Calculated properties

crystal & system & theory & remark & r(Cl-Sc) at the TS, bond formed [Å] & r(Ti-F) at the TS, bond formed [Å] & r(Ti-Cl) at the TS, bond broken [Å] & r(F-Sc) at the TS, bond broken [Å] & lower bound on the imaginary frequency of the transition state [cm-1] \\
\hline
ScF3(100) at its fivefold site & ligand transfer F* + TiCl4 → Cl* + TiFCl3, which hands Cl to a top Sc atom (originally bonded to 5 F; already with 1 Cl in place of as many F), 1.62 nm² cell & r2SCAN+rVV10 & other bonds change too; the saddle covers only part of the step & 2.93 & 2.02 & 2.27 & 1.98 & 53 \\